Simulation summary

Calculations on Mg on In's site in wurtzite InN (P63mc) (charge -1, no free-carrier scattering, 1e20 defects/cm³) with PBEsol (partly with r2SCAN force constants) + T-matrix and Boltzmann transport (remark: the same calculation in r2SCAN missed its lab check on dopants that give free carriers; the defect's scattering is probably a little low; the host's gap nearly or wholly closes in this functional) yield an average phonon-defect scattering rate at 0.5 THz of 0.016 ns⁻¹, an average phonon-defect scattering rate at 1 THz of 0.24 ns⁻¹, an average phonon-defect scattering rate at 1.5 THz of 1.2 ns⁻¹, an average phonon-defect scattering rate at 2 THz of 3.6 ns⁻¹, an average phonon-defect scattering rate at 3 THz of 30 ns⁻¹ and an average phonon-defect scattering rate at 4 THz of 58 ns⁻¹.